Calculated properties

formula & case & theory & remark & result \\
\hline
polar orthorhombic (Pca21) HfO2 & (001) film at -2% biaxial strain, uniform polarization reversal with oxygen crossing the cation planes, through Pbcm & r2SCAN+rVV10 & not checked against measurements & switching barrier 164.6 meV per formula unit; spontaneous polarization (half the charge switched along c) 66.7 μC/cm² \\
polar orthorhombic HfO2 with Ce substituting for 6.25% of the cations & (111) film at +1% biaxial strain, one quasi-random Hf30Ce2O64 cell, lowest unconstrained path found for polarization reversal in 32 formula units & DFT (LDA) & not checked against measurements & switching barrier 57.7 meV per formula unit \\
polar Pca2₁ phase of HfO2 with 6.25 cat.% Y and F on 3.12% of anion sites & stress-free, one quasi-random Hf30Y2O62F2 cell, uniform polarization reversal through the tetragonal structure & DFT (LDA) & not checked against measurements; the tetragonal structure is distorted & switching barrier 73.0 meV per formula unit; energy of the reversed state relative to the start, with the dopants left in place 11.3 meV per formula unit; spontaneous polarization (half the charge switched along c) 52.8 μC/cm² \\
wz-AlN:Zn,Hf with 12.5% Zn and 12.5% Hf as percentages of all cation sites & stress-free, one quasi-random Al36Zn6Hf6N48 cell, uniform polarization reversal through the layered hexagonal structure & r2SCAN+rVV10 & not checked against measurements & switching barrier 165.9 meV per formula unit; energy of the reversed state relative to the start, with the dopants left in place -8.0 meV per formula unit; spontaneous polarization (half the charge switched along c) 121.7 μC/cm² \\
polar orthorhombic Hf0.5Zr0.5O2 (space group 29) with cation-site Co at 6.25% and compensating O vacancies on 3.12% of the O sublattice & stress-free, one quasi-random Hf15Zr15Co2O62 cell, lowest unconstrained path found for polarization reversal in 32 formula units & DFT-r2SCAN & not checked against measurements & switching barrier 27.0 meV per formula unit \\
polar orthorhombic Hf0.5Zr0.5O2 with Ti substituting for 6.25% of the cations & stress-free, one quasi-random Hf15Zr15Ti2O64 cell, lowest unconstrained path found for polarization reversal in 32 formula units & DFT-PBEsol & not checked against measurements & switching barrier 50.1 meV per formula unit \\
polar orthorhombic (Pca21) Hf0.5Zr0.5O2 with Sc on 6.25% of the cation sites and compensating vacancies on 1.56% of the O sites & (001) film at -1% biaxial strain, one quasi-random Hf15Zr15Sc2O63 cell, lowest unconstrained path found for polarization reversal in 32 formula units & HSE06 on r2SCAN+rVV10 geometries & not checked against measurements; the path passes a structure below both polar states & switching barrier 32.8 meV per formula unit \\
polar orthorhombic Hf0.5Zr0.5O2 (space group 29) with cation-site Ca at 3.12% and compensating O vacancies on 1.56% of the O sublattice & (001) film at -2% biaxial strain, one quasi-random Zr16Hf15CaO63 cell, uniform polarization reversal with oxygen crossing the cation planes, through Pbcm & DFT-PBEsol & not checked against measurements & switching barrier 133.8 meV per formula unit; energy of the reversed state relative to the start, with the dopants left in place 0.8 meV per formula unit; spontaneous polarization (half the charge switched along c) 65.0 μC/cm² \\
wz-ZnO with a cation-site Mg concentration of 33.3% & stress-free, one quasi-random Zn32Mg16O48 cell, lowest unconstrained path found for polarization reversal in 48 formula units & DFT (LDA) & not checked against measurements; its saddle is one of uniform reversal & switching barrier 56.3 meV per formula unit \\
ZrO2 (polar orthorhombic, Pca2_1) co-doped with Ga on 6.25% and Sc on 6.25% of cation sites, with charge-compensating vacancies on 3.12% of the O sublattice & stress-free, one quasi-random Zr28Ga2Sc2O62 cell, uniform polarization reversal with the polar and spacer layers swapping roles & r2SCAN+rVV10 & not checked against measurements; the polar phase is strongly distorted & switching barrier 45.0 meV per formula unit; energy of the reversed state relative to the start, with the dopants left in place 43.9 meV per formula unit; spontaneous polarization (half the charge switched along c) 39.3 μC/cm² \\
polar orthorhombic (Pca21) ZrO2 with Si on 6.25% of the cation sites & (001) film at -3% biaxial strain, one quasi-random Zr30Si2O64 cell, lowest unconstrained path found for polarization reversal in 32 formula units & r2SCAN+rVV10 & not checked against measurements; the path passes a structure below both polar states & switching barrier 16.7 meV per formula unit \\
wz-Al0.67Sc0.33N with a cation-site La concentration of 16.7% & stress-free, one quasi-random Al24Sc16La8N48 cell, lowest unconstrained path found for polarization reversal in 48 formula units & r2SCAN+rVV10 & not checked against measurements & switching barrier 35.6 meV per formula unit \\